Computed values

| formula | space group | system | theory | result |
|---|---|---|---|---|
| Cu3Ag6Pd3Sn4 | Cm, #8 | - | GAM | calculated E_g 0.0 eV |
| Pd9Al2Bi | P4/mmm, #123 | V_Pd× (site 1 of 4), 48-atom cell | HSE06 | near-Fermi-level density of states (DOS, window half-width ≈ 0.4 eV) 0.402 states/eV per atom |
| Ca2Pt4Al3Si | P-4m2 | - | TM | near-Fermi-level density of states (DOS, window half-width ≈ 0.4 eV) 0.471 states/eV per atom |
| Sc4AlInSe2 | P2/m, #10 | - | SevenNet-l3i5 (machine-learned potential) | volume per atom 22 Å³/atom |